At the r2SCAN+rVV10 level, P4̄m2 Ga₂AsP(100) [zincblende (110)] deposited on Amm2 BaTiO₃(100), lattice match 4 shows a separation work of 0.753 J/m2, a shortest interatomic distance across the interface of 1.93 Å and an interface dipole of 1.04 eV.
At the HSE06 with r2SCAN's spin-orbit shift level, a bilayer with GeI₂ on top of ZrS₂ shows a calculated energy gap of ZrS₂ of 1.98 eV and a calculated energy gap of GeI₂ of 2.66 eV.
At the HSE06 + spin-orbit coupling level, AlAs0.75Sb0.25/AlSb on In0.75Ga0.25As(001) shows a conduction band offset of AlSb with respect to AlAs₀.₇₅Sb₀.₂₅ of 0.342 eV, a valence band offset of AlAs₀.₇₅Sb₀.₂₅ with respect to AlSb of -0.476 eV, a calculated energy gap of AlAs₀.₇₅Sb₀.₂₅ of 1.37 eV and a calculated energy gap of AlSb of 1.24 eV.
At the r2SCAN+rVV10 level, Cmcm Fe₃Al₂Si₄(010) deposited on P6₃/mmc Lu(101̄1) shows a separation work of 3.32 J/m2, a shortest interatomic distance across the interface of 2.62 Å and a contact potential difference (CPD) of 0.461 eV.
According to HSE06 + spin-orbit coupling, the SiGe (Ge content 87.5%)–Ge heterointerface, coherently strained to (110)-oriented Si₀.₆₂₅Ge₀.₃₇₅ has a conduction band offset of Ge with respect to Si₀.₁₂₅Ge₀.₈₇₅ of -0.0179 eV, a valence band offset of Si₀.₁₂₅Ge₀.₈₇₅ with respect to Ge of -0.135 eV, a calculated energy gap of Si₀.₁₂₅Ge₀.₈₇₅ of 0.646 eV and a calculated energy gap of Ge of 0.493 eV.
At the r2SCAN+rVV10 with HSE06 band edges level, P-3m1 HfS2(0001) on P-3m1 CaMg2Bi2(0001) shows a valence band offset of HfS₂ with respect to CaMg₂Bi₂ of -2.05 eV and a conduction band offset of HfS₂ with respect to CaMg₂Bi₂ of -0.775 eV.
At the HSE06 with spin-orbit coupling where it matters, at 300 K level, Ca4N2S (Cmcm) shows a m*_DOS,h (HSE06) of 2.14 m_e.
At the HSE06 + spin-orbit coupling level, the GaAsSb (Sb content 18.75%)–GaAs heterointerface, coherently strained to (001)-oriented GaAs₀.₈₁₂₅Sb₀.₁₈₇₅ shows a conduction band offset of GaAs with respect to GaAs₀.₈₁₂₅Sb₀.₁₈₇₅ of -0.00515 eV, a valence band offset of GaAs₀.₈₁₂₅Sb₀.₁₈₇₅ with respect to GaAs of 0.155 eV, a calculated energy gap of GaAs₀.₈₁₂₅Sb₀.₁₈₇₅ of 0.935 eV and a calculated energy gap of GaAs of 1.08 eV.
At the r2SCAN+rVV10 level, a bilayer with PtTe₂ on top of Mo₀.₂₅W₀.₇₅Se₂ shows an Eb of 15.8 meV Å⁻², a vertical distance between the layers of 3.66 Å and an interface dipole of 0.0271 eV.
At the r2SCAN+rVV10 level, Fm3̄m Au(100) deposited on Im3̄m Ta(100) shows a separation work of 4.28 J/m2, a shortest interatomic distance across the interface of 2.77 Å and a contact potential difference (CPD) of 1.23 eV.
According to r2SCAN+rVV10 with HSE06 band edges, P4/nmm SnO(001)/Fm3̄m NaBr(100) has a valence band offset of SnO with respect to NaBr of 2.45 eV and a conduction band offset of SnO with respect to NaBr of -2.65 eV.
At the r2SCAN meta-GGA level, Hf₃GeO₈ (I4̄2m) shows an average volume per atom of 10.8 Å^3/atom.
According to HSE06 + spin-orbit coupling, CdSe/Hg0.4375Cd0.125Mg0.4375Se on Zn0.125Cd0.875Se(001) has a conduction band offset of Hg₀.₄₃₇₅Cd₀.₁₂₅Mg₀.₄₃₇₅Se with respect to CdSe of -0.0549 eV, a valence band offset of CdSe with respect to Hg₀.₄₃₇₅Cd₀.₁₂₅Mg₀.₄₃₇₅Se of 0.0635 eV, a calculated energy gap of CdSe of 1.37 eV and a calculated energy gap of Hg₀.₄₃₇₅Cd₀.₁₂₅Mg₀.₄₃₇₅Se of 1.38 eV.
According to r2SCAN meta-GGA, Fe₃MnSi₄ (R3) has a minimum matching area on InP(001) within 2% lattice mismatch of 157 Å² and a strain ε at the optimal simple lattice match with InP(001) of 6.9 %.
According to r2SCAN+rVV10 with HSE06 band edges, R3̄m BaGeF₆(011̄2)/P4₂/m La₂Pd₂O₅(111) has a valence band offset of BaGeF₆ with respect to La₂Pd₂O₅ of -4.71 eV and a conduction band offset of BaGeF₆ with respect to La₂Pd₂O₅ of 0.984 eV.
According to r2SCAN+rVV10 with HSE06 band edges, Fm3̄m NaI(100)/F4̄3m InP(110) has a valence band offset of NaI with respect to InP of -1.10 eV and a conduction band offset of NaI with respect to InP of 1.99 eV.
At the r2SCAN+rVV10 level, P-4m2 AlInP2(112) [zincblende (110)] on I4/mmm Sr4P2O(001) shows a separation work of 0.871 J/m2, a shortest interatomic distance across the interface of 2.24 Å and an interface dipole of 1.95 eV.
According to r2SCAN+rVV10 with HSE06 band edges, P4₂/mnm GeO₂(100)/R3̄m AgScO₂(011̄2) has a valence band offset of GeO₂ with respect to AgScO₂ of -1.55 eV and a conduction band offset of GeO₂ with respect to AgScO₂ of -1.32 eV.
At the r2SCAN+rVV10 with HSE06 band edges level, Cmcm Sr2Ta2O7(010) on P42/mnm CoF2(100) shows a valence band offset of Sr₂Ta₂O₇ with respect to CoF₂ of -0.342 eV and a conduction band offset of Sr₂Ta₂O₇ with respect to CoF₂ of -0.952 eV.
According to r2SCAN+rVV10, Rh(111)/HfSiO₄(100) (remark: this method failed a lab check: a work of adhesion's change between two substrates) has an ideal work of separation (W_sep) of 1.09 J/m2, an adhesion energy Wad (capped at twice the metal's surface energy) of 1.09 J/m2 and a contact angle of 126 °.
According to r2SCAN+rVV10, R-3m GeSb2Te4(0001) on P4/nmm CaHBr(001) has a separation work of 0.219 J/m2, a shortest interatomic distance across the interface of 3.81 Å and an interface dipole of 0.0435 eV.
At the r2SCAN with HSE06 band edges level, the Ge(110)–Pt₂Si interface shows a ΦBn of 0.612 eV and a ΦBp of 0.0407 eV.
At the r2SCAN+rVV10 level, Fm3̄m Pt(100) deposited on I4̄2d CuBS₂(110) (remark: this method failed a lab check: work of separation) shows a separation work of 2.07 J/m2.
According to r2SCAN+rVV10, P4₂/mnm V₈N(110) deposited on Cmce Ba₂PdF₆(100), lattice match 2 (remark: this method failed a lab check: work of separation) has a separation work of 2.19 J/m2.
According to r2SCAN+rVV10, P6₃mc AlN(101̄0) deposited on R3̄c AlF₃(011̄2) has a separation work of 1.31 J/m2, a shortest interatomic distance across the interface of 1.74 Å and an interface dipole of -2.42 eV.
According to r2SCAN+rVV10 with HSE06 band edges, P4/nmm AcOCl(001)/C2/m Ga₂O₃(100) has a valence band offset of AcOCl with respect to Ga₂O₃ of -0.0129 eV and a conduction band offset of AcOCl with respect to Ga₂O₃ of 1.51 eV.
According to r2SCAN+rVV10, I4₁/amd Sn(110) deposited on Pm3̄m TmAu(110) has a separation work of 1.88 J/m2, a shortest interatomic distance across the interface of 2.77 Å and a contact potential difference (CPD) of 0.905 eV.
At the r2SCAN+rVV10 with HSE06 band edges level, F4̄3m AlAs(110)/Fm3̄m MgO(100), lattice match 2 shows a valence band offset of AlAs with respect to MgO of 1.88 eV and a conduction band offset of AlAs with respect to MgO of -2.83 eV.
At the r2SCAN+rVV10 level, P6₃/mmc NiAs(101̄0) deposited on Fm3̄m BaS(100) (remark: this method failed a lab check: work of separation) shows a separation work of 0.503 J/m2.
According to r2SCAN+rVV10 with HSE06 band edges, P2₁/c SrBiO₃(011)/Pn3̄m Cu₂O(111), lattice match 2 has a valence band offset of SrBiO₃ with respect to Cu₂O of -0.0945 eV and a conduction band offset of SrBiO₃ with respect to Cu₂O of -0.957 eV.
According to HSE06 + spin-orbit coupling, the AlGaAs (Al content 43.75%)–AlAs heterointerface, coherently strained to (001)-oriented AlAs has a conduction band offset of AlAs with respect to Al₀.₄₃₇₅Ga₀.₅₆₂₅As of -0.242 eV, a valence band offset of Al₀.₄₃₇₅Ga₀.₅₆₂₅As with respect to AlAs of 0.342 eV, a calculated energy gap of Al₀.₄₃₇₅Ga₀.₅₆₂₅As of 1.89 eV and a calculated energy gap of AlAs of 1.99 eV.
At the r2SCAN+rVV10 level, Pnma TiSi(001) deposited on P4/mmm FePt(100), lattice match 2 shows a separation work of 3.88 J/m2, a shortest interatomic distance across the interface of 2.23 Å and a contact potential difference (CPD) of -0.765 eV.